Simulation summary

MnP-type nickel monosilicide in Pnma was studied in DFT (PBEsol), where its electronic density of states near the Fermi level (within about 0.4 eV) equals 0.265 states/eV per atom.

A Nb atom occupying a Ta lattice site in TaMoN2 in P-6m2 (on 1 of 9 sublattice sites) was studied in revPBE, where its electronic density of states near the Fermi level (within about 0.4 eV) equals 0.428 states/eV per atom.

Within DFT-LDA, WMoN2 in P3m1 is found to have an electronic density of states near the Fermi level (within about 0.4 eV) of 0.369 states/eV per atom.

Within DFT-LDA, the neutral Mo vacancy (site 2 of 4) in MoSTe in P3m1 (36-atom host supercell) is found to have an electronic density of states near the Fermi level (within about 0.4 eV) of 0.282 states/eV per atom.

Within DFT (r2SCAN), a Nb atom occupying a Ta lattice site in TaMoC2 in P-6m2 (11.1% Nb-doped) is found to have an electronic density of states near the Fermi level (within about 0.4 eV) of 0.506 states/eV per atom.

In substituting for Ag in NaAg2 in P6/mmm (1 in 18) was studied in optB86b-vdW, where its electronic density of states near the Fermi level (within about 0.4 eV) equals 0.270 states/eV per atom.

Ir3Te5Se in Cm was studied in DFT (r2SCAN), where its electronic density of states near the Fermi level (within about 0.4 eV) equals 0.209 states/eV per atom and its mixing energy relative to IrTe2 and IrSe2 in the C2/m structure equals -4.956 meV/atom.

AuCu3-type ScPd3 was studied in DFT (PBE) (remark: doubtful), where its electronic density of states near the Fermi level (within about 0.4 eV) equals 0.523 states/eV per atom.

A neutral Ta-on-Nb antisite defect in TaNbCN in R3m (28-atom host supercell) was studied in DFT (PBE), where its electronic density of states near the Fermi level (within about 0.4 eV) equals 0.309 states/eV per atom.

HfV2H4 in I4_1/a was studied in optB86b-vdW, where its electronic density of states near the Fermi level (within about 0.4 eV) equals 0.483 states/eV per atom.

Ru in Fm-3m was studied in DFT-LDA, where its electronic density of states near the Fermi level (within about 0.4 eV) equals 0.979 states/eV per atom.

Nb2MoWS4Se4 in Pm was studied in SCAN, where its electronic density of states near the Fermi level (within about 0.4 eV) equals 0.450 states/eV per atom.

HfZrSe4 in R-3m was studied in DFT (PBE), where its electronic density of states near the Fermi level (within about 0.4 eV) equals 0.331 states/eV per atom.

ZrTiV2Co4Si4 in Pm was studied in DFT (PBEsol), where its electronic density of states near the Fermi level (within about 0.4 eV) equals 0.815 states/eV per atom.

Within DFT (PBE), rock salt gallium monoarsenide (remark: doubtful) is found to have an electronic density of states near the Fermi level (within about 0.4 eV) of 0.485 states/eV per atom.

Within DFT-LDA, a Pt atom occupying an Ag lattice site in Ti2Ag in I4/mmm (on 1 of 9 sublattice sites) is found to have an electronic density of states near the Fermi level (within about 0.4 eV) of 0.751 states/eV per atom.

A neutral Hf-on-Ti antisite defect in HfTiSi4 in Amm2 (30-atom host supercell) was studied in rev-vdW-DF2, where its electronic density of states near the Fermi level (within about 0.4 eV) equals 0.267 states/eV per atom.

TiVZn6 in P4/mmm was studied in DFT (r2SCAN), where its electronic density of states near the Fermi level (within about 0.4 eV) equals 0.568 states/eV per atom.

RuPdSi4 in R-3m was studied in DFT (PBE), where its electronic density of states near the Fermi level (within about 0.4 eV) equals 0.365 states/eV per atom.

A neutral Al-on-Ti antisite defect (site 3 of 3) in Ti4Nb3Al9 in P4/mmm (32-atom host supercell) was studied in DFT (PBE), where its electronic density of states near the Fermi level (within about 0.4 eV) equals 0.557 states/eV per atom.

Within DFT-LDA, the neutral O vacancy in cubic rhenium(VI) oxide in Pm-3m (32-atom host supercell) (remark: doubtful) is found to have an electronic density of states near the Fermi level (within about 0.4 eV) of 0.321 states/eV per atom.

Within DFT-LDA, a Bi atom occupying a Sn lattice site in Si2GeSn in P-6m2 (on 1 of 8 sublattice sites) is found to have an electronic density of states near the Fermi level (within about 0.4 eV) of 0.167 states/eV per atom.

Within DFT (PBEsol), a neutral Cu-on-Ni antisite defect in Ni2CuAl3 in Cmmm (24-atom host supercell) is found to have an electronic density of states near the Fermi level (within about 0.4 eV) of 0.269 states/eV per atom.

Within PBE+D3(BJ), WTe2 in Pmn21 is found to have an electronic density of states near the Fermi level (within about 0.4 eV) of 0.289 states/eV per atom.